formula & case & theory & remark & Arrhenius Ea for molecular desorption at 250 °C [eV] & log10(k_des/s⁻¹) for molecular desorption at 150 °C & log10(k_des/s⁻¹) for molecular desorption at 250 °C & log10(k_des/s⁻¹) for molecular desorption at 350 °C \\
\hline
amorphous SiO2 with 4.1 OH per nm² & bis(tert-butylimido)bis(dimethylamido)molybdenum adsorbed on a full inhibitor layer of acetic acid (bound by AcOH + OH* → C2H3O2* + H2O; 3.4 per nm²), 1.45 nm² cell & transition-state theory on HSE06-D3(BJ)//r2SCAN+rVV10 & not checked against measurements; one patch of a glass that a learned potential made; the slab has a lower form; with estimated vibrations & 0.81 & 10.0 & 11.9 & 13.1 \\